Within revTPSS, Sb substituting for Ge (Sb<sub>Ge</sub>) (site 5 of 5) in monoclinic SnGe<sub>5</sub> [P2<sub>1</sub>] (1 out of 20) (remark: doubtful: it includes the strain energy of another functional's geometry) is found to have a substitutional energy of 0.29 eV. Sn substituting for Ge (Sn<sub>Ge</sub>) (site 4 of 4) in triclinic gadolinium pyrogermanate [P1] (1 out of 8) was studied in DFT-r2SCAN, where its substitutional energy equals 1.25 eV. Cu substituting for Ru (Cu<sub>Ru</sub>) in monoclinic Ru<sub>2</sub>GaB [C2/c] (1 out of 12) was studied in DFT-r2SCAN, where its substitutional energy equals 1.26 eV. W substituting for Mo (W<sub>Mo</sub>) in D019 MoCo<sub>3</sub> (1 out of 6) was studied in DFT-PBEsol, where its substitutional energy equals -0.13 eV. Cu substituting for Fe (Cu<sub>Fe</sub>) in orthorhombic SrFe<sub>2</sub>In<sub>3</sub> [Cmcm] (1 out of 8) was studied in MACE-MPA-0 (machine-learned potential) (remark: not the ground state), where its substitutional energy equals -0.64 eV. Within DFT-HSE06, S substituting for O (site 1 of 3) in Ba2CuSi2O7 [P-421m] (1 in 28) is found to have a substitutional energy of 4.36 eV. Within r2SCAN+rVV10+SOC, Sn substituting for Ge in GeSi5 [Amm2] (1 in 12) (remark: doubtful: it includes the strain energy of another functional's geometry) is found to have a substitutional energy of 0.51 eV. Within vdW-DF2, Y substituting for Mo (Y<sub>Mo</sub>) in 3R-molybdenum disulfide [R3m] (1 out of 12) (remark: doubtful: it includes the strain energy of another functional's geometry) is found to have a substitutional energy of -0.40 eV. Si substituting for As (Si<sub>As</sub>) (5-fold site) in orthorhombic La<sub>2</sub>Pd<sub>4</sub>GeAs<sub>3</sub> [C222] (1 out of 9) was studied in PET-OMat-S (machine-learned potential), where its substitutional energy equals -0.04 eV. Ca substituting for Mg (Ca<sub>Mg</sub>) in rhombohedral BaMgPdZn [R3m] (1 out of 8) was studied in DFT-HSE06 (remark: doubtful: it includes the strain energy of another functional's geometry), where its substitutional energy equals 0.54 eV. Within PET-OMat-S (machine-learned potential), Cu substituting for Ru (4-fold site) in Y3Ru3Ga8 [C2/m] (1 in 6) is found to have a substitutional energy of 0.19 eV. Cd substituting for Zn in ZnTiNb2O8 [P2] (1 in 4) was studied in DFT-HSE06, where its substitutional energy equals 0.82 eV.